With DFT-r2SCAN, we obtain for a (11-20) slab of hexagonal RbMo3Se3 (rubidium molybdenum selenide) [P63/m] a surface energy per unit area of 0.26 J m⁻².
Calculations on a (10-12) slab of hexagonal MgZnSn intermetallic [P63mc] with DFT-r2SCAN yield a surface energy per unit area of 0.70 J m⁻².
With r²SCAN+rVV10, we obtain for a (2 1 0) slab of cubic NbBe intermetallic [Pm-3m] a surface energy per unit area of 2.61 J m⁻².
With DFT-r2SCAN, we obtain for a (4 0 -1) slab of monoclinic Sr4Nb5O15 (strontium niobium oxide) [C2/m] a surface energy per unit area of 1.19 J m⁻².
Calculations on a (0 1 -1) slab of triclinic Ag8Hg3Sn4ReSe16 [P1] with r²SCAN+rVV10 (remark: perhaps lowered by a distortion) yield a surface energy per unit area of 0.32 J m⁻².
With DFT-r2SCAN, we obtain for the (110) surface of Zr2BN [P4/mmm] a surface energy per unit area of 1.65 J m⁻².
Calculations on the (201) surface of La2Pt3GaSi4 [P-4m2] with DFT-r2SCAN yield a surface energy per unit area of 1.36 J m⁻².
Calculations on a (0 1 0) slab of orthorhombic ErFe5Al7 intermetallic [Imm2] with DFT-r2SCAN yield a surface energy per unit area of 1.83 J m⁻².
Calculations on the (100) surface of Bi24RuTe23Se24 [Cm] with r²SCAN+rVV10 yield a surface energy per unit area of 0.31 J m⁻².
With DFT-r2SCAN, we obtain for the (110) surface of Fe2Co2Al [I4/mmm] a surface energy per unit area of 2.36 J m⁻².
Calculations on a (2 2 1) slab of cubic ZrOS with r²SCAN+rVV10 yield a surface energy per unit area of 1.16 J m⁻².
With DFT-PBEsol, we obtain for the (11-20) surface of PdAu6 [R-3m] a surface energy per unit area of 1.17 J m⁻².
With r²SCAN+rVV10, we obtain for the (10-2) surface of SrAl(HAsO4)(AsO4)·2H2O [P21] a surface energy per unit area of 0.52 J m⁻².
Calculations on a (1 0 -2) slab of monoclinic InNb3O9 (indium niobium oxide) [P21/m] with DFT-r2SCAN yield a surface energy per unit area of 0.79 J m⁻².
Calculations on the (101) surface of SnBi [I-4m2] with RPBE (remark: perhaps lowered by a distortion) yield a surface energy per unit area of 0.19 J m⁻².
With DFT-r2SCAN, we obtain for a (2 1 1) slab of C15 CaIr2 a surface energy per unit area of 1.87 J m⁻².
With DFT-r2SCAN, we obtain for a (1 0 2) slab of orthorhombic Hf2Ir intermetallic [Pnma] a surface energy per unit area of 2.16 J m⁻².
With DFT-r2SCAN, we obtain for a (1 1 0) slab of cubic LiMgIrAl intermetallic [F-43m] a surface energy per unit area of 1.32 J m⁻².
Calculations on a (0 1 0) slab of monoclinic CdZn2Se3 (cadmium zinc selenide) [Cc] with r²SCAN+rVV10 yield a surface energy per unit area of 0.51 J m⁻².
With DFT-r2SCAN, we obtain for a (1 1 0) slab of tetragonal BeIn2SiN4 [I-4] a surface energy per unit area of 2.42 J m⁻².
With RPBE, we obtain for the (001) surface of PdAu2Se [Cmcm] a surface energy per unit area of 0.03 J m⁻².
Calculations on the (001) surface of ScPdZn [Cmcm] with DFT-r2SCAN yield a surface energy per unit area of 1.48 J m⁻².
Calculations on a (1 1 2) slab of tetragonal Th2Al intermetallic [I4/mcm] with DFT-r2SCAN yield a surface energy per unit area of 1.30 J m⁻².
With DFT-r2SCAN, we obtain for a (3 1 1) slab of cubic Hf2TaN4 (hafnium tantalum nitride) [Fd-3m] a surface energy per unit area of 1.70 J m⁻².
With DFT-r2SCAN, we obtain for the (023) surface of Mg3RhIn [Cmcm] a surface energy per unit area of 1.08 J m⁻².
With DFT-r2SCAN, we obtain for the (001) surface of Pd5Si [C2/m] a surface energy per unit area of 1.57 J m⁻².
Calculations on a (11-21) slab of trigonal Sr24Hf5SnO36 (strontium hafnium tin oxide) [P-3] with DFT-r2SCAN yield a surface energy per unit area of 1.05 J m⁻².
With r²SCAN+rVV10, we obtain for the (010) surface of BN [Fmm2] a surface energy per unit area of 0.20 J m⁻².
With DFT-r2SCAN, we obtain for a (20-21) slab of hexagonal CaPd2Al3 intermetallic [P6/mmm] a surface energy per unit area of 1.29 J m⁻².
With RPBE, we obtain for a (0 1 1) slab of orthorhombic PdGe a surface energy per unit area of 0.70 J m⁻².
Calculations on the (211) surface of Ta9VO25 [I-4] with DFT-r2SCAN (remark: may be polar) yield a surface energy per unit area of 1.43 J m⁻².
Calculations on the (112) surface of MgCdTe2 [P-4m2] with DFT-r2SCAN yield a surface energy per unit area of 0.33 J m⁻².